First-principles data

PBE0@PBE run on SnSe2, sheet, on the lattice of SnS2 finished: electron affinity (EA) = 4.46 eV
revPBE run on SnGeSe4, sheet finished: electron affinity (EA) = 5.41 eV
r2SCAN run on ZrSn3S8, 2D sheet, uniaxial strain of -0.75% in the sheet plane, transverse to the shortest primitive vector finished: electron affinity (EA) = 5.86 eV
PBE run on BN, 2D sheet, ε_xx = +2.4%, other strain components zero, x ∥ shortest lattice vector finished: electron affinity (EA) = 1.28 eV
revPBE run on Ge2SSe, 2D sheet, both in-plane lattice constants changed by +4.8% (remark: doubtful: it relaxed to a cell whose proportions differ from the given one's by over 8%) finished: electron affinity (EA) = 3.37 eV
PBEsol+SOC run on TiBr2, 2D sheet, ε_xx = +2.4%, other strain components zero, x ∥ shortest lattice vector finished: electron affinity (EA) = 4.20 eV
r2SCAN run on WMo3S8, 2D sheet, uniaxial strain ε_xx = +4.5%, x ∥ shortest lattice vector finished: electron affinity (EA) = 4.58 eV
r2SCAN run on VSSe, sheet, on the lattice of MoSSe finished: electron affinity (EA) = 5.47 eV
PBEsol run on Mo2Te3S, sheet (remark: doubtful) finished: electron affinity (EA) = 4.11 eV
PBEsol run on CrCl3, sheet, on the lattice of CrBr3 finished: electron affinity (EA) = 5.24 eV
PBEsol run on In5GaTe4Se2, 2D sheet, both in-plane lattice constants changed by +2% finished: electron affinity (EA) = 4.23 eV
PBE run on As4Se3S3, sheet, -1% uniaxial strain along a shortest lattice vector (remark: doubtful) finished: electron affinity (EA) = 3.67 eV
PBE+D3(BJ) run on GaS, 2D sheet finished: electron affinity (EA) = 3.94 eV
PBEsol run on GeBiSbSe4, sheet finished: electron affinity (EA) = 4.88 eV
HSE06 run on SnSSe, 2D sheet (remark: doubtful) finished: electron affinity (EA) = 4.97 eV
MS2 run on InSe, 2D sheet, both in-plane lattice constants changed by -0.75% finished: electron affinity (EA) = 4.05 eV